DFT results

compound	case	functional	remark	bottom W net Bader charge per unit interface area [e/nm²]	net Bader charge per area of the h-BN [e/nm²]	Bader charge per area on the upper W (positive = electron loss) [e/nm²]
the bcc W(110) / one sheet of h-BN / bcc W(110) junction	listed from the bottom up, matched at 7:9:7 surface cells, strained by up to 1.6%, each crystal's close-packed rows turned from the last one's by 6° then 6°, taking the sheet's zigzag rows	r2SCAN+rVV10	an idealized interface; a layer is distorted or partly rebuilt	2.6	-4.8	2.3